DFT results

Calculations on TiNb5C5 (Cm) with DFT (r2SCAN) yield an energy of formation of -0.77 eV per atom. With PBE0, we obtain for Al₂SnO₅ (Cmcm, No. 63) an energy of formation of -2.53 eV per atom. With DFT (r2SCAN), we obtain for ordered Ta₁.₅Nb₀.₅Co (Fmm2, No. 42) an energy of formation of -0.16 eV per atom. With DFT (r2SCAN), we obtain for LiRhCu₂ (Cmmm, No. 65) an energy of formation of -0.08 eV per atom. Calculations on cubic GeTe (Fm-3m) with DFT (r2SCAN) yield an energy of formation of 0.00 eV per atom. Experimentally, GeTe (R3m) has a formation enthalpy of -33.5 kJ/mol, or -0.174 eV/atom. With DFT (r2SCAN), we obtain for Ti₅MoN₆ (P3₁12, No. 151) an energy of formation of -1.69 eV per atom. Calculations on α-NaFeO2-type SrHfN₂ (R3̄m, No. 166) with DFT (r2SCAN) yield an energy of formation of -1.61 eV per atom. With HSEsol, we obtain for Mg₁₆Sn₁₅GeAs₁₆P₁₆ (C2, No. 5) an energy of formation of -0.37 eV per atom.